Simulation summary

gas-phase reaction [ZnHMe]2 → 2 ZnHMe by ωB97M(2)//PBE0-D3(BJ) (remark: not checked against measurements) => enthalpy of dissociation at 298 K 39.8 kJ mol⁻¹
SiH<sub>2</sub>I<sub>2</sub> on the fluorinated β-Ga<sub>2</sub>O<sub>3</sub>(010) surface carrying 2.9 terminal and 8.7 bridging F atoms per nm², coverage 0.73 per nm², reacted: split into SiH2FI (with F from the surface, on Ga) and I (on Ga), 1 I-Si bond opened by HSE06-D3//r2SCAN+rVV10 (remark: not checked against measurements; the surface is metastable, as it has a lower form; other products may be lower) => reactive adsorption energy from the gas (negative if exothermic) -2.13 eV
Ir-for-Ru substitution in amorphous Ru<sub>37</sub>Ta<sub>37</sub>N<sub>26</sub>, avg. over sites by RPBE on r2SCAN geometries (remark: not checked against measurements; a learned potential made the glass; only 1 site gave a value; sites were chosen for an easy hop of the host's atom) => E<sub>b</sub>(solute–V_Ru), neighbouring pair, positive for attraction 0.06 eV, E<sub>a</sub>(vacancy hop) − E<sub>a</sub>(Ru self-hop), from barrier difference minus vacancy binding 0.07 eV
the reaction SiHF2* → SiHF* + F* on Si-terminated NiSi2(111) by r2SCAN+rVV10//rev-vdW-DF2 (remark: not checked against measurements) => reaction energy relative to isolated adsorbed species, without coadsorbate interactions 0.17 eV
aqueous oxidation of the Si-H bond of Si(OSiH3)(SiH3)2-H (a cluster model of silicon's native oxide) by H2O2, stepwise oxidative pathway, 1 M etchant, 3 added explicit waters by PBE0-D3(BJ)/SMD//B3LYP-D4 (remark: this method missed its lab check) => Gibbs energy change ΔG for forming the prereaction complex from the separated reactants at 25 °C 29.8 kJ mol⁻¹, Gibbs free energy of the intermediate (adduct) relative to the separated reactants at 25 °C 75.6 kJ mol⁻¹, second transition-state free energy at 25 °C for oxygen–hydrogen bond formation with hydrogen transfer and cleavage of the Si–H and O–O bonds, referenced to infinitely separated reactants 109.5 kJ mol⁻¹, ΔG(separated reactants → product complex) at 25 °C -414.6 kJ mol⁻¹
Zn2SnO4 (P4122), C on Zn's site, on the 4a site with 6 O neighbours at a mean 2.13 Å by r2SCAN => distance between C and its nearest neighbor O in the +2 charge state 1.30 Å, Δr(C) from the lattice site, q = +2 0.99 Å
gaseous P(OEt), name: ethoxophosphorus by ωB97X-D3(BJ) => zero point energy (ZPE) 1.928 eV
amorphous In-Ga-Zn oxide (In:Ga:Zn = 2:1:1), In atom (bonded to 5 O; 3.79 Å from the defect) at interstitial H (charge -1; as a hydroxyl; nearest metals Ga at 2.4 Å, Zn at 2.6 Å, Ga at 2.6 Å, Ga at 2.6 Å and In at 2.9 Å) by LAK on r2SCAN geometries (remark: such values missed their lab check, which had only other elements; a learned potential made the glass; the structure isn't a minimum in HSE06; metals trap two of the electrons, and in HSE06 such forms are almost never as stable as charge +1; includes a lasting rearrangement of the glass) => quadrupole coupling constant C_Q of ¹¹⁵In 75 MHz
amorphous In-Ga-Zn oxide (In:Ga:Zn = 1:1:2), Zn atom (bonded to 4 O; to 5 O without the defect; 2.35 Å from the defect) at an O vacancy (charge 0; the missing O was bonded to 1 In, 1 Ga and 2 Zn; nearest metals Ga at 1.7 Å, Zn at 1.7 Å, In at 1.8 Å, Zn at 2.3 Å and In at 3.4 Å) by r2SCAN (remark: such values missed their lab check; a learned potential made the glass) => nuclear quadrupole coupling constant C_Q of ⁶⁷Zn 28.1 MHz, η (EFG) 0.37
β-Si3N4 (P63/m), Ge on Si's site, charge -2, Ge relaxed off the site, like an interstitial beside a vacancy, no free-carrier scattering, 1e20 defects/cm³, averaged over directions by r2SCAN + T-matrix and Boltzmann transport (remark: this method missed its lab check on dopants that give free carriers; the defect's scattering is probably a little low; may not be converged in the phonon mesh; this method makes the pure crystal's conductivity far too high; a defect's relative effect may be much too large) => suppression of the phonon thermal conductivity at 300 K 61 %
Bi adsorbed on free-standing monolayer 1T-SnSe<sub>2</sub> by rev-vdW-DF2 (remark: such values missed their lab check) => E(2+/1+) - E<sub>VBM</sub> -0.37 eV, E<sub>CBM</sub> - E(2+/1+) 1.08 eV, absolute (+2/+1) transition level (vacuum level = 0) -6.54 eV
HF on the fully Si–OH terminated Si(111) surface, undissociated, 0.87 molecules/nm² by ωB97M-V//r2SCAN+rVV10 (remark: not checked against measurements; an idealized termination) => adsorption energy E<sub>ads</sub> (negative = exothermic) -0.70 eV
AlMe3 adsorbed on hydroxylated monoclinic HfO2(-111), with 2.3 terminal OH, 2.3 bridging OH and 2.3 H2O per nm², coverage 0.76 per nm², intact by r2SCAN+rVV10 (remark: not checked against measurements; counts from the monomer, though the vapour can be largely dimers; a bond of the surface opens) => adsorption energy E<sub>ads</sub> (negative = exothermic) -1.65 eV
reaction Ru(CH2CHCHCH)(PhEt)* → Ru(PhEt)* + CH2CHCHCH* on Ru(0001), PhEt: ethylbenzene by harmonic transition-state theory on r2SCAN+rVV10//rev-vdW-DF2 (remark: the same calculation in rev-vdW-DF2 missed its lab check on barriers) => log10 k<sub>f</sub>(200 °C) in s⁻¹ 11.3, log10 k<sub>f</sub>(300 °C) in s⁻¹ 11.6, log10 k<sub>f</sub>(400 °C) in s⁻¹ 11.8, log10 k<sub>b</sub> (s⁻¹ per site, unit coverages) at 300 °C 7.7
rutile-phase TiO<sub>2</sub> with 1 substitutional S on the O sublattice per 8-formula-unit supercell, stress-free, space group Cm, the ideal rutile cell's axes a ≤ b by PBEsol (remark: not checked against measurements; undoped rutile TiO2 comes out much too soft; includes local shifts around the defects) => average polar shift of Ti in the a direction 0.119 Å, average Ti polar off-centering along b 0.114 Å, mean Ti polar displacement along the c axis 0.000 Å
the second transition state in the aqueous cleavage of the Si-O bond of Si(OH)3-OCH3 (a cluster model of deposited SiO2) by HF with H3O⁺, 3 further explicit waters, etchant at 1 mol/L, its parts already together, associative path; at this point: Si-O breaks by ωB97M-V/SMD//B3LYP-D4 => Wiberg bond index (WBI) for the Si-O bond to the departing group 0.11, IAO charge on the central Si atom 2.00 e, IAO charge on the leaving O -0.61 e
zinc-blende GaP (F-43m), O dopant on a P site (O<sub>P</sub>), net spin moment: 0 μB for charge +1, 1 μB for charge 0 by HSE06 (remark: this level is far from its measurements; such barriers missed their lab check, and real ones can be far lower) => classical hole-capture energy barrier from the crossing of the configuration-coordinate curves, initial charge 0 0.70 eV, Marcus barrier for hole capture in charge state 0 0.71 eV
Ni-Al compound Ni<sub>5</sub>Al<sub>3</sub> (Cmmm), Ni on the Al site (Ni<sub>Al</sub>), 4-fold site of point symmetry m2m, a axis shorter than b axis by RPBE + dilute-defect thermodynamics with r2SCAN vibrations (remark: not checked against measurements) => log10 c<sub>eq</sub> (per lattice site) at 400 °C, stoichiometric composition -7.3, base-10 logarithm of the equilibrium number of defects per lattice site at 400 °C in off-stoichiometric material with 0.2 at.% excess aluminum -8.4, base-10 logarithm of the equilibrium number of defects per lattice site at 400 °C in off-stoichiometric material with 0.2 at.% excess nickel -6.2
a-In<sub>2</sub>O<sub>3</sub>, O atom (neighbours In at 2.18 Å (which has 5 O), In at 2.19 Å (5 O), In at 2.21 Å (5 O), In at 2.24 Å (6 O); 2.32 Å from the defect) at interstitial H (charge -1; as H on metal; nearest metals In at 1.7 Å, In at 2.0 Å, In at 3.0 Å, In at 3.1 Å and In at 3.1 Å) by LAK on r2SCAN geometries (remark: such values missed their lab check; a learned potential made the glass; usually not the lowest form at this charge; includes a lasting rearrangement of the glass) => C_Q(¹⁷O) -1.51 MHz, η (EFG) 0.79
hydroxylated wurtzite ZnO(0001), with 5.6 bridging OH per nm², adsorbed product of the step O-H* + ZnEt2 → O-ZnEt* + C2H6, coverage 0.92 per nm² by r2SCAN on r2SCAN+rVV10 geometries (remark: the slab has an unscreened polarization field; the product may have lower forms) => adsorption-induced vacuum level shift ΔE<sub>vac</sub> (relative to the surface without adsorbate) 0.77 eV
protolytic elimination of H2 from SiH2Cl2 + (CH3)2NNH2 to form SiHCl2NHN(CH3)2 in the gas phase by transition-state theory with Eckart tunneling on ωB97M-V//ωB97X-D3(BJ) (remark: this method missed its lab check on rates) => log10 of the per-collision reaction probability at 100 °C in the high-pressure limit -24.7, log10 of the per-collision reaction probability at 200 °C in the high-pressure limit -20.9, log10 of the per-collision reaction probability at 300 °C in the high-pressure limit -18.4, log10 of the per-collision reaction probability at 400 °C in the high-pressure limit -16.6
gas-phase dissociative ionization e⁻ + BH2(vinyl) → BH2 + C2H3⁺ + 2 e⁻ by ωB97M-V//ωB97X-D3(BJ) (remark: not checked against measurements) => thermochemical reaction threshold ΔE(0 K) 13.52 eV
greenockite (CdS), Co interstitial defect (Co<sub>i</sub>) by r2SCAN+rVV10 with HSE06 band edges (remark: a lower state may be missing) => ZPL energy for electron capture by the +2 charge state 1.39 eV, relaxation energy for electron capture in charge state +2 0.44 eV, free-to-bound emission linewidth at 300 K (electron capture in charge state +2) 0.37 eV
WO adsorbed on W(110) by rev-vdW-DF2 => shortest bond from adsorbate W to surface W 2.53 Å, nearest surface W distance from adsorbate O 2.02 Å, r(W–O) within the adsorbate 1.84 Å
periclase (MgO), migration of the In<sub>Mg</sub>–V<sub>Mg</sub> pair, path: the lowest for long-range travel, charge -1 by r2SCAN (remark: a rival form or path lies close; not checked against measurements) => ΔV<sub>m</sub> (> 0 if the migration barrier rises under compression) 2.7 Å^3, rate of change of the diffusion barrier with equibiaxial tensile strain in the (001) plane, lowest value over orientations -115 meV/%, strain derivative of the migration barrier for biaxial strain in the (001) plane (tensile positive), maximum over orientations -1 meV/%, (∂E<sub>m</sub>/∂ε)_min over orientations, uniaxial stress along [110], tension positive -168 meV/%, (∂E<sub>m</sub>/∂ε)_max over orientations, uniaxial stress along [110], tension positive 59 meV/%
single SnSe sheet adopting the SnS crystal structure, at -2% strain along the zigzag axis with the other axis held, in a form with no polar shift, on the polar form's lattice by LDA (remark: not checked against measurements; it has no polar well) => total energy with respect to the polar structure 0.00 meV per 4-atom cell
adsorbed CH<sub>3</sub>C(CH<sub>2</sub>)(CH<sub>3</sub>)NH<sub>2</sub> on Mo(110) by r2SCAN+rVV10//rev-vdW-DF2 (remark: the same calculation in rev-vdW-DF2 missed its lab check) => ΔE<sub>f</sub> (vs. CH<sub>4</sub>(g), NH<sub>3</sub>(g), H<sub>2</sub>(g)) 1.61 eV
P at the coincidence interface of Rh(111) with N-terminated wurtzite AlN(000-1), one solute atom per 0.75 nm², matched at 4:3 surface cells, rotated by 30°, AlN strained by -0.1% and -0.1% by r2SCAN (remark: not checked against measurements; an idealized interface, with no sites tried inside the AlN; includes a transfer of charge that parted faces wouldn't have) => free-surface segregation energy, solute on the AlN fracture surface, referenced to a substitutional site in bulk rhodium (negative if bound) -2.55 eV
Zn substituting for Al at the (101)[010] symmetric tilt grain boundary in θ-CuAl2, 1.08 solute atoms per nm² by LAK + Landauer transport (remark: the same calculation in r2SCAN missed its lab check on pure metals' clean boundaries; a lower structure of the clean boundary exists; may not be converged) => impurity-induced excess boundary resistance (resistance × area) -0.013 fΩ m², resistance–area product (RA) 0.664 fΩ m², average electron reflection coefficient 38.8 %, area-normalised Landauer conductance, G/A 0.5852 ×10¹⁵ S/m²
amorphous InGaZnO<sub>4</sub> cooled from the melt at 3 K/ps, O atom (bonded to 2 In, 1 Ga and 1 Zn at 1.85 to 2.26 Å), non-defective cell, melt-quench realization 1 by HSE06 on r2SCAN geometries (remark: such values missed their lab check; a learned potential made the glass) => C_Q(¹⁷O) -4.01 MHz
gas-phase reaction B(OEt)3 → BH(OEt)2 + MeCHO by PBE0-D3(BJ) (remark: not checked against measurements) => enthalpy of activation, ΔH‡, at T = 298 K for one step 278.3 kJ mol⁻¹, one-step entropy change on activation at 298 K and 1 bar 10 J/(mol K)
Y<sub>2</sub>RhSi<sub>3</sub> (yttrium rhodium silicide) (P6<sub>3</sub>/mmc), after r2SCAN structural relaxation by r2SCAN + Boltzmann transport with a constant mean free path (remark: not checked against measurements) => transverse orbital magnetoresistance Δρ/ρ at Bλ = 100 T nm (averaged over three axes) 4.7 %, transverse orbital magnetoresistance Δρ/ρ at Bλ = 1000 T nm (averaged over three axes) 100 %, three-axis-averaged longitudinal orbital magnetoresistance at Bλ = 100 T·nm 2.1 %, three-axis-averaged longitudinal orbital magnetoresistance at Bλ = 1000 T·nm 24 %